DFT results

InGaZnO4 (amorphous, low density, 5.53 g/cm³), In atom (bonded to 5 O; to 6 O without the defect; 2.64 Å from the defect) at an O vacancy (charge +2; the missing O was bonded to 2 In, 1 Ga and 1 Zn; nearest metals Ga at 2.2 Å, In at 2.3 Å, In at 2.6 Å, Zn at 3.7 Å and Zn at 3.7 Å); HSE06 on r2SCAN geometries (remark: such values missed their lab check, which had only other elements; a learned potential made the glass; includes a lasting rearrangement of the glass); ¹¹⁵In nuclear quadrupole coupling constant (C_Q) -164 MHz
amorphous 1:1:2 indium-gallium-zinc oxide, In atom (bonded to 6 O; 3.51 Å from the defect) at an O vacancy (charge 0; the missing O was bonded to 2 Ga and 1 Zn; nearest metals Ga at 1.4 Å, Ga at 1.4 Å, Zn at 2.1 Å, In at 3.1 Å and Zn at 3.2 Å); LAK on r2SCAN geometries (remark: such values missed their lab check, which had only other elements; a learned potential made the glass); ¹¹⁵In nuclear quadrupole coupling constant (C_Q) 188 MHz
amorphous In-Zn mixed oxide with a molar In-to-Zn ratio of 1:1, In atom (bonded to 5 O; to 4 O without the defect; 2.88 Å from the defect) at interstitial H (charge -1; as a hydroxyl; nearest metals In at 2.6 Å, Zn at 2.6 Å, In at 2.6 Å, Zn at 2.7 Å and In at 2.9 Å); HSE06 on r2SCAN geometries (remark: such values missed their lab check, which had only other elements; a learned potential made the glass; it may ionize in a larger cell; metals trap two of the electrons, and in HSE06 such forms are almost never as stable as charge +1); ¹¹⁵In nuclear quadrupole coupling constant (C_Q) 285 MHz
amorphous In-Ga-Zn oxide (In:Ga:Zn = 5:1:6), In atom (bonded to 6 O; 3.93 Å from the defect) at an O vacancy holding two H (charge 0; as two H on metals; the missing O was bonded to 2 In and 1 Ga; nearest metals Ga at 1.8 Å, In at 2.1 Å, Zn at 3.0 Å, In at 3.2 Å and Zn at 3.4 Å); LAK on r2SCAN geometries (remark: such values missed their lab check, which had only other elements; a learned potential made the glass; includes a lasting rearrangement of the glass); ¹¹⁵In nuclear quadrupole coupling constant (C_Q) -171 MHz
amorphous 3:1:1 indium-gallium-zinc oxide, In atom (bonded to 5 O; 2.69 Å from the defect) at interstitial H (charge -1; as H on metal; nearest metals In at 1.9 Å, In at 2.0 Å, In at 2.7 Å, Zn at 2.9 Å and In at 3.2 Å); LAK on r2SCAN geometries (remark: such values missed their lab check, which had only other elements; a learned potential made the glass; usually not the lowest form at this charge; includes a lasting rearrangement of the glass); ¹¹⁵In nuclear quadrupole coupling constant (C_Q) 213 MHz
amorphous 2:1:2 indium-gallium-zinc oxide, In atom (bonded to 5 O at 2.02 to 2.26 Å), quenched structure 4, no defects; r²SCAN (remark: such values missed their lab check, which had only other elements; a learned potential made the glass); ¹¹⁵In nuclear quadrupole coupling constant (C_Q) 220 MHz; η (EFG) 0.26
amorphous In-Ga mixed oxide with a molar In-to-Ga ratio of 3:1, In atom (with a share of the trapped electrons; neighbours O at 2.11, 2.15, 2.16, 2.25 and 2.35 Å; nearest metal In at 2.72 Å; 3.14 Å from the defect) at interstitial H (charge -1; as a hydroxyl; nearest metals In at 2.6 Å, In at 2.6 Å, In at 2.6 Å, In at 2.8 Å and In at 3.1 Å); LAK on r2SCAN geometries (remark: such values missed their lab check, which had only other elements; a learned potential made the glass; it may ionize in a larger cell; metals trap two of the electrons, and in HSE06 such forms are almost never as stable as charge +1; includes a lasting rearrangement of the glass); ¹¹⁵In nuclear quadrupole coupling constant (C_Q) -186 MHz; η (EFG) 0.28
amorphous In-Ga-Zn oxide (In:Ga:Zn = 4:1:1), In atom (bonded to 6 O at 2.10 to 2.35 Å), defect-free, quenched sample 3; LAK on r2SCAN geometries (remark: such values missed their lab check, which had only other elements; a learned potential made the glass); ¹¹⁵In nuclear quadrupole coupling constant (C_Q) 160 MHz